DFT results

crystal & symmetry & measured & theory & ΔE$_f$ [eV per atom] \\
\hline
Co$_9$Fe$_3$Si$_4$ & Pm$\bar{3}$m & - & r²SCAN & -0.4 \\
Sc8OsIr7 & Pm-3m & - & r²SCAN & -1.1 \\
Ni$_4$YAs$_2$ & P4$_2$/mnm & - & r²SCAN & -0.7 \\
vanadium diphosphide & C2/m & - & r²SCAN & -0.7 \\
ordered InSb$_{0.5}$As$_{0.5}$ & P$\bar{4}$m2 & - & HSE06+D3 & -0.2 \\
BaSrZn4P4 & P-3m1 & - & r2SCANh & -0.8 \\
Pb$_2$SrGe$_2$O$_7$ & R$\bar{3}$c & - & r²SCAN & -2.0 \\
Tl2GaSn(AsO4)3 & P213 & - & r²SCAN & -1.5 \\
Ba2AgAsTe & P63/mmc & - & r2SCAN+rVV10 & -1.4 \\
strontium metaborate & P6$_3$/mcm & - & r2SCAN+rVV10 & -2.8 \\
SrCaMgAl3Si3P & Pm & - & r²SCAN & -0.5 \\
Tc$_6$MoN & R$\bar{3}$ & - & r²SCAN & 0.0 \\
SnZnLi$_2$Te$_4$ & I$\bar{4}$ & - & r2SCAN+rVV10 & -0.6 \\
ordered InAs$_{0.5}$P$_{0.5}$ & Pna2$_1$ & - & HSE & -0.3 \\
potassium dithioferrate & Pbca & - & r²SCAN & -1.0 \\
Hf8S & P-62m & - & r²SCAN & -0.3 \\
praseodymium stannate pyrochlore & - & - & r2SCAN+rVV10 & -2.8 \\
TaBa$_2$O$_4$ & I4/mmm & - & HSE & -2.8 \\
ordered In$_{0.5}$Al$_{1.5}$O$_3$ & Pna2$_1$ & - & r²SCAN & -2.9 \\
PdRh$_2$Si & Pnma & - & r²SCAN & -0.5 \\
Ni3GeSi5 & P3m1 & - & r²SCAN & -0.3 \\
copper aluminum ditelluride & P$\bar{4}$m2 & - & r2SCAN+rVV10 & -0.4 \\
Gd3Si3B & Imm2 & - & r²SCAN & -0.7 \\
Li2ZnGa & P-43m & - & r²SCAN & -0.3 \\
aluminum arsenate & I$\bar{4}$ & AlAsO4 (P3121): formation enthalpy = -1431.1 kJ/mol (298.15 K) & r²SCAN & -2.2 \\
AlLa$_2$I$_3$ & P$\bar{3}$m1 & - & r²SCAN & -1.4 \\
ScSi$_3$C$_3$ & C2/m & - & r²SCAN & -0.3 \\
Bi$_2$SrLi$_2$Na$_2$ & R$\bar{3}$m & - & r2SCAN+rVV10 & -0.7 \\
Sb$_2$P$_3$N$_7$ & C2/c & - & r²SCAN & -0.2 \\
NiCoZrScAs$_2$ & R3m & - & r²SCAN & -1.0 \\
ScAgGeSe$_3$ & R3m & - & r²SCAN & -0.9 \\
VZnCuO$_4$ & R3 & - & r2SCAN+U & -1.8 \\